Formula  System  Functional  Remark  Result
bare GaSb(110)  etch step XeF2(g) → 2 F (each on 1 Ga) + Xe (near the surface, with no covalent bond to it) (XeF2 breaking its Xe-F bond), 1.58 nm² cell  HSE06-D3(BJ)//r2SCAN+rVV10  its k-points omit Γ, so the gap may be too wide  theoretical E_gap (thin slab, incl. surface states, before reaction) 1.67 eV; energy of the highest occupied state of the initial slab, referenced to vacuum -5.24 eV; vacuum-aligned LUMO level of the starting slab -3.57 eV; theoretical E_gap (thin slab, incl. surface states, products adsorbed) 0.61 eV
α-cristobalite SiO2(101) with a surface NH2 density of 4.9 nm⁻²  etch step (*O)2SiF2 + HF(g) + H2O(g) → (*O)SiF3 + *OH + H2O(g) (HF breaking the Si-O back bond, with H2O as the proton's relay; once the site has reacted with 1 HF), A_cell = 1.63 nm²  HSE06-D3(BJ)//r2SCAN+rVV10  the surface is metastable, as it has a lower form  theoretical E_gap (thin slab, incl. surface states, before reaction) 6.05 eV; energy of the highest occupied state of the initial slab, referenced to vacuum -6.88 eV; vacuum-aligned LUMO level of the starting slab -0.83 eV; theoretical gap between the highest occupied and lowest unoccupied levels of the thin slab, surface states included, after the step and loss of any gaseous product 5.92 eV; E_HOMO of the reacted slab (E_vac = 0, any gas product removed) -6.81 eV; vacuum-aligned lowest unoccupied level of the product slab, free of gaseous products -0.89 eV
clean (010) face of beta-Ga2O3  etch step CF3I(g) → CF3 (on 1 O) + I (on 2 Ga), with the surface's Ga-O formed, and Ga-O and Ga-O parted (CF3I breaking its C-I bond), A_cell = 1.37 nm²  HSE06-D3(BJ)//r2SCAN+rVV10  the surface is metastable, as it has a lower form  theoretical E_gap (thin slab, incl. surface states, before reaction) 3.06 eV; energy of the highest occupied state of the initial slab, referenced to vacuum -7.21 eV; vacuum-aligned LUMO level of the starting slab -4.16 eV; theoretical E_gap (thin slab, incl. surface states, products adsorbed) 3.08 eV
β-Si3N4(0001) with a mixed termination of 6.0 NH and 6.0 Cl per nm²  etch step (*N)2(*NH)SiCl + HF(g) + NH3(g) → (*N)2SiClF + *NH2 + NH3(g) (HF breaking the Si-N back bond (to *NH), with NH3 as the proton's relay), A_cell = 1.50 nm²  HSE06-D3(BJ)//r2SCAN+rVV10  one edge is a state of the slab's back  theoretical E_gap (thin slab, incl. surface states, before reaction) 4.97 eV; energy of the highest occupied state of the initial slab, referenced to vacuum -7.06 eV; vacuum-aligned LUMO level of the starting slab -2.09 eV
hydrogen-terminated silicon (110) with one Si-H bond per top-layer atom  etch step (*Si)(*SiH)2Si• + PF5(g) → (*Si)(*SiH)2SiF + PF4(g) (the dangling bond taking F from PF5), A_cell = 1.25 nm²  HSE06-D3(BJ)//r2SCAN+rVV10  its k-points omit Γ, so the gap may be too wide  theoretical E_gap (thin slab, incl. surface states, before reaction) 1.57 eV; energy of the highest occupied state of the initial slab, referenced to vacuum -5.28 eV; vacuum-aligned LUMO level of the starting slab -3.71 eV; theoretical thin-slab energy gap at the reaction saddle point, taking surface states into account 1.50 eV; theoretical gap between the highest occupied and lowest unoccupied levels of the thin slab, surface states included, after the step and loss of any gaseous product 2.51 eV; E_HOMO of the reacted slab (E_vac = 0, any gas product removed) -5.69 eV
Si(001)-2×1 surface terminated by a top layer of Ge, otherwise free of adsorbates  reaction BCl* → B* + Cl* (decomposition of an adsorbed fragment; the group's Cl moves to a surface Ge atom that is two bonds from its site) bridging the two atoms of one dimer (Ge and Ge), A_cell = 2.36 nm²  HSE06-D3(BJ)//r2SCAN+rVV10  a state with two lone dangling bonds may have a lower, spin-polarized form; its k-points omit Γ, so the gap may be too wide; the reference surface isn't in its lowest form  theoretical energy gap of the thin slab including surface states with the products bound to the surface 1.25 eV
clean AlN(10-10)  reaction B(C2H5)3(g) → B(C2H5)2* + C2H5* (dissociative adsorption; B(C2H5)2 goes to the N atom and C2H5 to the Al atom) at two bonded surface atoms (bare Al and bare N), 1.23 nm² cell  r2SCAN+rVV10  its k-points omit Γ, so the gap may be too wide  theoretical energy gap of the unreacted thin slab including surface states 3.42 eV; theoretical E_LUMO − E_HOMO of the thin slab in the TS configuration (surface states counted) 3.29 eV; theoretical energy gap of the thin slab including surface states with the products bound to the surface 3.21 eV
hydroxylated monoclinic HfO2 (001) with a bridging OH density of 7.6 nm⁻²  reaction O-H* + O-GaMe2* → (O)2GaMe* + CH4 (later ligand exchange; following O-H* + GaMe3 → O-GaMe2* + CH4; the grafted Ga is bonded to two O of the surface), A_cell = 1.06 nm²  HSE06-D3(BJ)//r2SCAN+rVV10  may be largely strain  theoretical E_gap (thin slab, incl. surface states, after reaction, any gas product removed) 5.71 eV; post-reaction HOMO level of the slab relative to E_vac (any gaseous by-product removed) -7.37 eV; lowest unoccupied energy level of the product slab with respect to vacuum, without any gaseous by-product -1.65 eV